{"compound": "Zn2Co3Ge2", "space_group": "R-3m, #166", "method": "MACE-MPA-0 (machine-learned potential)", "incompressibility [GPa]": 161}
{"compound": "Cd5S3Se2", "space_group": "C2", "system": "neutral S interstitial, 30-atom cell", "method": "HSE06", "maximum host-atom displacement Δr_max [angstrom]": 1.103}
{"compound": "IrSn4", "space_group": "Ccce", "system": "(010) surface, 23.0 Å film", "method": "r2SCAN+SOC", "work function φ [eV]": 4.44}
{"compound": "PtIr3Ca2Si4", "space_group": "C222, #21", "system": "Fe_Ir (4-fold site), 1 in 9", "method": "PBEsol", "near-Fermi-level density of states (DOS, window half-width ≈ 0.4 eV) [states/eV per atom]": 0.482}
{"compound": "NiCl2", "space_group": "P63mc, #186", "observed": "NiCl2 (phase not stated): band gap = 4.7 eV (charge-transfer gap)", "method": "PBEsol", "calculated maximum gap around the Fermi energy [eV]": 0.837, "calculated HOMO-LUMO energy gap ΔE_HL [eV]": 0.837}
{"compound": "RuI3", "space_group": "P-31m, #162", "method": "LDA", "magnetization M [μB/atom]": 0.00}
{"compound": "GaCoGe", "space_group": "P4/nmm, #129", "system": "(100) face, 9.8 Å film", "method": "PBEsol", "magnetization M [μB/atom]": 0.00}
{"compound": "CaMnOS", "space_group": "Cmc21", "system": "(100) surface, 7.5 Å film", "method": "HSE06", "remark": "not the ground state; doubtful: the cells may differ in a second way, such as a distortion that only some of them made, so their differences needn't come from the stated change", "EA [eV]": 2.01}
{"compound": "Ga2CoFe4", "space_group": "R-3m, #166", "system": "(0001) face, 17.4 Å film", "method": "HSE06", "magnetization M [μB/atom]": 1.80}
{"compound": "Al5Ga4Zn", "space_group": "P2/m, #10", "system": "(110) face, 6.1 Å film", "method": "LDA", "remark": "doubtful: it includes the strain energy of another functional's geometry", "surface energy γ [J/m2]": 0.84}
{"compound": "Al3Co2Rh", "space_group": "P4/mmm, #123", "system": "Co_Rh^×, 24-atom cell, from the pure elements", "method": "SevenNet-0 (machine-learned potential)", "E_form [eV]": 1.07}
{"compound": "Ru4VSc3", "space_group": "P4/mmm, #123", "system": "Zr_Sc (14-fold site), 1 in 12", "method": "PBEsol", "substitution energy [eV]": -0.29}